Q: What does GGA-PBEsol give for TiO₂ (structure type: anatase) ((101) epilayer with 0% biaxial strain, sp. gr. I41/amd) (remark: not checked against measurements)?
A: The lowest zone-center optical phonon frequency of the 24-atom cell without LO-TO splitting is 69 1/cm and the highest long-wavelength optical phonon frequency (24-atom cell, no longitudinal-transverse splitting) is 807 1/cm.

Q: What does GGA-PBEsol give for rutile-type TiO₂ with 4 Sn substituted for Ti per 8 formula units (SG Cm, 1 SQS cell, unstressed) (remark: not checked against measurements)?
A: The lowest zone-center optical phonon frequency of the 24-atom cell without LO-TO splitting is 91 1/cm and the highest long-wavelength optical phonon frequency (24-atom cell, no longitudinal-transverse splitting) is 764 1/cm.

Q: What does GGA-PBEsol give for the Sr₅Ti₄O₁₃ member of the Ruddlesden-Popper homologous series ((001) film at 0% biaxial strain, space group Ccc2) (remark: not checked against measurements)?
A: The lowest zone-center optical phonon frequency of the 44-atom cell without LO-TO splitting is 22 1/cm and the highest long-wavelength optical phonon frequency (44-atom cell, no longitudinal-transverse splitting) is 817 1/cm.

Task: estimate the GGA-PBEsol result for Ruddlesden-Popper Sr4Ti3O10 (stress-free, space group Cmce) (remark: not checked against measurements).
Answer: lowest zone-center optical phonon frequency of the 34-atom cell without LO-TO splitting 33 1/cm and highest long-wavelength optical phonon frequency (34-atom cell, no longitudinal-transverse splitting) 816 1/cm

Task: estimate the GGA-PBEsol result for anatase-type TiO₂ containing 1 oxygen vacancy and 2 Ti-site Sc for every 24 formula units (lowest-energy atomic arrangement found, Pmm2 after optimization at zero stress) (remark: not checked against measurements).
Answer: lowest zone-center optical phonon frequency of the 71-atom cell without LO-TO splitting 63 1/cm and highest long-wavelength optical phonon frequency (71-atom cell, no longitudinal-transverse splitting) 927 1/cm

Q: What does GGA-PBEsol give for a (101) superlattice of rutile TiO2 and ZrO2 (1 and 1 cation planes in turn, stress-free, space group Pc) (remark: not checked against measurements)?
A: The lowest zone-center optical phonon frequency of the 24-atom cell without LO-TO splitting is 85 1/cm and the highest long-wavelength optical phonon frequency (24-atom cell, no longitudinal-transverse splitting) is 787 1/cm.

Task: estimate the GGA-PBEsol result for anatase TiO₂ co-doped with 1 Y and 1 V on Ti sites per 8 formula units (space group Cm, lowest-energy configuration sampled, fully relaxed at zero pressure) (remark: not checked against measurements; functionals give different space groups).
Answer: lowest zone-center optical phonon frequency of the 24-atom cell without LO-TO splitting 30 1/cm and highest long-wavelength optical phonon frequency (24-atom cell, no longitudinal-transverse splitting) 845 1/cm

Q: What does GGA-PBEsol give for a rutile cell of 8 TiO₂ formula units in which 1 Zn and 2 Sb occupy Ti sites (most stable arrangement identified, unstressed, Imm2 (No. 44)) (remark: not checked against measurements; its symmetry isn't settled; one mode may be slightly unstable; a negative frequency is imaginary)?
A: The lowest zone-center optical phonon frequency of the 24-atom cell without LO-TO splitting is -12 1/cm and the highest long-wavelength optical phonon frequency (24-atom cell, no longitudinal-transverse splitting) is 794 1/cm.